First-principles data

r2SCAN gives MnAm6Si2S14 (P3, #143) a ΔEf of -1.63 eV/atom.
r2SCAN gives Er10Ru10C19 (Cm) a ΔEf of -0.39 eV/atom.
r2SCAN+rVV10 predicts that RbMg4Sb2As (P4/mmm) has a ΔEf of -0.66 eV/atom.
r2SCAN gives Nd3CoAlS7 (P63, #173) a ΔEf of -1.85 eV/atom.